alpha-W, vacancy, ground-state configuration along the migration path / RPBE (remark: the same calculation in PBEsol missed its lab check) / relaxation volume ΔV_rel -5.4 Å3
OH/NH-covered β-Si3N4(0001), with 6.0 OH nm⁻² and 6.0 NH nm⁻², reaction O-H* + HfCp2Me2 → O-Hf(C5H5)2Me* + CH4 (HfCp2Me2 = bis(cyclopentadienyl)dimethylhafnium), supercell area of 1.50 nm² / r2SCAN+rVV10 (remark: not checked against measurements; the slab has a lower form) / E(adsorbed products) − E(separated reactants) -2.64 eV / overall energy change of reaction from isolated reactants to isolated products -2.44 eV / desorption energy of the gaseous by-product 0.20 eV
Cu/Cu(111), single adatom at a B-type step with alternating Cu and In edge atoms / r2SCAN+rVV10 (remark: this method missed its lab check on metal adatoms; the added element's arrangement is assumed; one such structure, met by chance) / adsorption energy from the free atom, once it has entered or rearranged the surface -3.947 eV
perovskite SrTiO3/SrHfO3 (111) superlattice, space group P-1, 3 then 1 cation planes repeated, stress-free, pseudocubic axes c ≥ b ≥ a / PBEsol on r2SCAN+rVV10 geometries (remark: not checked against measurements) / average a-axis dynamical effective charge of strontium 2.50 e / average Z*_bb(Sr) 2.50 e / Born effective charge along c averaged over all Sr ions 2.59 e / average a-axis dynamical effective charge of titanium 6.93 e / average Z*_bb(Ti) 6.86 e / Born effective charge along c averaged over all Ti ions 6.88 e
Ge–O bond cleavage in GeCl3-OGeH3 (a cluster model of GeO2) by HF together with H3O⁺ in aqueous solution, with 3 extra water molecules treated explicitly, 1 mol L⁻¹ preassembled etchant, via an associative pathway / PBE0-D3(BJ)/SMD//B3LYP-D4 (remark: this method missed its lab check; in ωB97M-V/SMD it lies below a neighboring minimum, so is no barrier from that side) / TS2 free energy referenced to the free reactants (H-transfer step, T = 25 °C) 40.4 kJ mol⁻¹
AlN (space group F-43m), S on N's site at the intrinsic stacking fault on (111), charge +1 / r2SCAN (VASP) (remark: not checked against measurements; uncertain by about 0.02 eV from the potential step across the fault) / dopant segregation energy at the site closest to the fault plane, taken from the side of the polar fault with the lower dopant energy, negative values meaning segregation is favored 0.507 eV / minimum segregation energy over sites near the planar fault, for the side of the polar fault on which the defect has the lower energy, negative if bound to the fault -0.078 eV
gas-phase dissociative ionization e⁻ + ZrF4(py) → ZrF4 + pyridine⁺ + 2 e⁻, py: pyridine / PBE0-D3(BJ)//ωB97X-D3(BJ) (remark: not checked against measurements) / 0 K thermochemical limit for the reaction 9.96 eV
Mo (110), bare, reaction BuPO3H2 → PC4H11O2* + O* (BuPO3H2 = butylphosphonic acid), supercell area of 1.12 nm² / rev-vdW-DF2//r2SCAN+rVV10 (remark: not checked against measurements) / reaction energy to the adsorbed products relative to the separated reactants (annealed surface) -3.29 eV
gas-phase dissociation OSiMe3⁻ → Si(O)Me2⁻ + CH3, parent molecule: trimethylsiloxyl radical / ωB97M-V//ωB97X-D3(BJ) (remark: not checked against measurements) / dissociation energy (T = 0 K) 3.76 eV
Al (space group Fm-3m), Cu-O pair (Cu on Al's site and interstitial O), 108-site supercell / RPBE on rescaled r2SCAN geometries (remark: not checked against measurements; takes r2SCAN's k-mesh correction, which is too large for this functional; may not be converged with the k-mesh; only an order of magnitude, with no vibrational entropy) / common logarithm of the equilibrium pair formation constant at 100 °C (pairs over the product of unbound solutes, each normalised per host atom, at infinite dilution) 1.8 / common logarithm of the equilibrium pair formation constant at 400 °C (pairs over the product of unbound solutes, each normalised per host atom, at infinite dilution) 1.6
an adlayer of SiH on Co(0001), 0.85 nm² cell / r2SCAN+rVV10//rev-vdW-DF2 (remark: not checked against measurements) / mean energy of formation per adsorbate from SiH4(g) and H2(g) at 1.2 per nm² -0.73 eV
single gas-phase pair of neutral C and As atoms, head-on approach along the lowest potential curve found, at the stated c.m. energy / scalar-relativistic LDA (remark: not checked against measurements) / minimum approach distance at an energy of 1 eV 1.268 angstrom / minimum approach distance at an energy of 3 eV 1.232 angstrom / minimum approach distance at an energy of 10 eV 1.139 angstrom / minimum approach distance at an energy of 30 eV 0.991 angstrom / minimum approach distance at an energy of 100 eV 0.763 angstrom / minimum approach distance at an energy of 300 eV 0.554 angstrom